With HSE06-D3(BJ)//r2SCAN+rVV10, we obtain for the etch reaction GaF3(s) + NH3(g) → GaF3(NH3)(g) of bulk GaF3 in R-3c (remark: only r2SCAN+rVV10 has a lab check's verdict) an overall reaction energy per atom removed of 0.87 eV.